DFT results

clean TiN(100) surface, surface Ti atom (bonded to 5 N, and to C of the adsorbate; level with the adsorbate-free surface's top heavy atom) beside intact adsorbed MeCHO, adsorbed at an areal density of 0.86/nm²; RPBE ΔSCF on r²SCAN+rVV10 geometries (remark: its lab check passed, but had no case like this); ΔEB(Ti 2p3/2) relative to the substrate line: 0.16 eV